Calculated properties

[DFT (LDA)] Cr₂FeIr₉ (P-3m1): electronic DOS in a window of about ±0.4 eV centered on the Fermi energy = 1.027 states/eV per atom, spin polarisation in the vicinity of the Fermi level = 10.82 %, maximum spin magnetic moment on a single atom = 2.163 Bohr magnetons
[rev-vdW-DF2] Ge₃Pb₁₁ (R3m): electronic DOS in a window of about ±0.4 eV centered on the Fermi energy = 0.315 states/eV per atom
[DFT (PBEsol)] TiCoGe (P-6m2): electronic DOS in a window of about ±0.4 eV centered on the Fermi energy = 0.817 states/eV per atom, spin polarisation in the vicinity of the Fermi level = 1.39 %, highest phonon frequency at q = 0 for the cell used in the calculation = 312.7 1/cm, maximum spin magnetic moment on a single atom = 0.173 Bohr magnetons
[HISS] Ir5Co (P4/mmm): electronic DOS in a window of about ±0.4 eV centered on the Fermi energy = 0.538 states/eV per atom, spin polarisation in the vicinity of the Fermi level = 3.94 %, maximum spin magnetic moment on a single atom = 2.457 Bohr magnetons